Calculated properties

Compound	Case	Theory	Remark	ε(+1/-1) − E_VBM, a-In2O3 [eV]
indium on the hafnium site near the interface of a-HfO2 on a-In2O3	1.3 Å into the amorphous HfO2 from interface 1, at a site bonded to 6 O	HISS	one site in one model; involves a charge at which the stack's own anions bond to each other; not converged with the cell's size; the same calculation in HSE06 missed its lab check	2.10